First-principles data

Q: What does PET-OMat-S (machine-learned potential) give for a neutral Ta vacancy in TaW2N3 (space group R32) (24-atom cell, from the pure elements)?
A: The defect formation enthalpy ΔH_f is 0.45 eV.

Task: estimate the PBE result for neutral V_Al in CuAu-ordered In0.5Al0.5As (-2.4% biaxial (001) strain, 32-atom supercell, elemental reference states) (remark: doubtful: it includes the strain energy of another functional's geometry).
Answer: defect formation enthalpy ΔH_f 3.28 eV

Q: What does PBE give for a neutral N vacancy (site 1 of 3) in HfZr3CN3 (space group R3m) (32-atom cell, from the pure elements) (remark: doubtful: it includes the strain energy of another functional's geometry)?
A: The defect formation enthalpy ΔH_f is 2.99 eV.

Q: What does SevenNet-0 (machine-learned potential) give for neutral Sb_Pt in pyrite-type PtSb2 (space group Pa-3) (24-atom simulation cell, Sb-rich chemical potentials)?
A: The defect formation enthalpy ΔH_f is 0.40 eV.

Q: What does AM05 give for neutral V_Se (site 2 of 3) in ordered MgTe0.25Se0.75 (space group R3m) (32-atom supercell, -3% in-plane biaxial strain, (0001)-oriented in the ordered crystal's frame, pure-element reservoirs)?
A: The defect formation enthalpy ΔH_f is 3.99 eV.

Task: estimate the PBEsol result for neutral V_Cu in cuprite (Cu2O) (24-atom simulation cell, Cu-rich chemical potentials).
Answer: defect formation enthalpy ΔH_f 0.45 eV

Task: estimate the PBEsol result for neutral H_i in Ge (supercell size: 54 atoms, reference: pure elements).
Answer: defect formation enthalpy ΔH_f 1.27 eV

Q: What does rev-vdW-DF2 give for neutral V_Te (site 5 of 5) in W2Mo2Se3Te5 (space group P3m1) (supercell size: 36 atoms, reference: pure elements)?
A: The defect formation enthalpy ΔH_f is 2.27 eV.

Q: What does PBEsol give for neutral Ga_i in InGaPAs (space group R3m) (28-atom supercell, +1.5% in-plane biaxial strain, (0001)-oriented in the ordered crystal's frame, pure-element reservoirs) (remark: doubtful: it includes the strain energy of another functional's geometry)?
A: The defect formation enthalpy ΔH_f is 2.30 eV.

Task: estimate the PBEsol result for neutral Vac_Ni (site 1 of 3) in V13Ni3 (space group P4/mmm) (32-atom simulation cell, Ni-rich chemical potentials).
Answer: defect formation enthalpy ΔH_f 2.62 eV

Q: What does SevenNet-l3i5+D3(BJ) (machine-learned potential) give for neutral V_Ba in PbFCl-type BaFCl (supercell size: 24 atoms, reference: pure elements)?
A: The defect formation enthalpy ΔH_f is 10.48 eV.

Task: estimate the SevenNet-0 (machine-learned potential) result for neutral V_Se (next to 3 W) in NbWSe2S2 (space group P3m1) (supercell size: 24 atoms, reference: pure elements) (remark: doubtful: it includes the strain energy of another functional's geometry).
Answer: defect formation enthalpy ΔH_f 2.85 eV

Task: estimate the PET-OMat-S (machine-learned potential) result for neutral H_i in MoB4 (space group Immm) (40-atom simulation cell, B-rich chemical potentials).
Answer: defect formation enthalpy ΔH_f 1.30 eV

Q: What does PET-OMat-S (machine-learned potential) give for neutral V_Se in a sheet of WSe2 (36-atom simulation cell, Se-rich chemical potentials)?
A: The defect formation enthalpy ΔH_f is 2.91 eV.

Q: What does r2SCAN give for neutral Nb_In in Nb2InC MAX phase (space group P63/mmc) (supercell size: 32 atoms, reference: pure elements) (remark: doubtful: it includes the strain energy of another functional's geometry)?
A: The defect formation enthalpy ΔH_f is 0.60 eV.

Task: estimate the LDA result for neutral C_Si in NbSiC2 (space group P63mc) (supercell size: 32 atoms, reference: pure elements).
Answer: defect formation enthalpy ΔH_f 4.05 eV

Q: What does PET-OMAD-S (machine-learned potential) give for neutral V_Al in GaAlNAs (space group R3m) (supercell size: 28 atoms, reference: pure elements)?
A: The defect formation enthalpy ΔH_f is 1.21 eV.

Task: estimate the PBE result for a neutral F interstitial in alpha-BiB3O6 (space group C2) (30-atom cell, from the pure elements).
Answer: defect formation enthalpy ΔH_f -0.62 eV

Task: estimate the LAK result for neutral Cu_i in Hf3SnO8 (space group P-43m) (supercell size: 24 atoms, reference: pure elements) (remark: doubtful: it includes the strain energy of another functional's geometry).
Answer: defect formation enthalpy ΔH_f 5.69 eV

Q: What does LAK give for a neutral C interstitial in BaB6 (space group R-3m) (under +3% of biaxial strain in the (111) plane, 28-atom cell, Ba-rich) (remark: doubtful: it includes the strain energy of another functional's geometry)?
A: The defect formation enthalpy ΔH_f is 3.74 eV.

Task: estimate the MACE-MPA-0 (machine-learned potential) result for neutral V_Sc in ScIn2AlN4 (space group C2/m) (supercell size: 32 atoms, reference: pure elements).
Answer: defect formation enthalpy ΔH_f 5.92 eV

Q: What does r2SCAN give for a neutral Ga-on-In antisite (site 1 of 2) in In2Ga3AlAs6 (space group Cm) (36-atom cell, from the pure elements)?
A: The defect formation enthalpy ΔH_f is -0.23 eV.

Q: What does LDA give for neutral O_i in Al2Cu (space group P-3m1) (27-atom simulation cell, Al-rich chemical potentials) (remark: doubtful: it includes the strain energy of another functional's geometry)?
A: The defect formation enthalpy ΔH_f is -3.96 eV.

Q: What does PET-OMAD-S (machine-learned potential) give for a neutral Ge vacancy (next to 1 Ge and 3 Sn) in Sn3Ge2Si (space group P3m1) (24-atom cell, from the pure elements)?
A: The defect formation enthalpy ΔH_f is 1.33 eV.